Calculated properties

amorphous Al2O3 with 7.2 OH per nm², surface Al atom (bonded to 4 O; 3.0 Å below the adsorbate-free surface's top heavy atom) beside reacted W(NtBu)2(NMe2)2 (turned into C12H31N4W (with H from the slab, on O)), coverage 0.45 per nm² / HSE06 ΔSCF on r²SCAN+rVV10 geometries (remark: its lab check passed, but had no case like this; one small patch, and a learned potential made the glass; the surface is metastable, as it has a lower form; its calibration, in a metal, may not carry over; other products may be lower) / core-level Al 2p3/2 binding energy (from the vacuum level of the adsorbate-free surface, calibrated to one measured line): 79.31 eV
bare Cu(111), bis(ethylcyclopentadienyl)ruthenium adsorbed on a full inhibitor layer of 2,2,6,6-tetramethyl-3,5-heptanedione (enol) (bound by Hthd → C11H19O2* + ½ H2; 1.3 per nm²), 1.48 nm² cell / r²SCAN+rVV10 (remark: not checked against measurements; the inhibitors move aside, over an unknown barrier) / molecular adsorption energy (negative if bound): -0.76 eV